{"formula": "individual N atom on the (100) surface of Ta", "xc": "r²SCAN+rVV10", "remark": "this method missed its lab check on barriers", "Ea for hopping along the fast-diffusion direction [eV]": 1.547}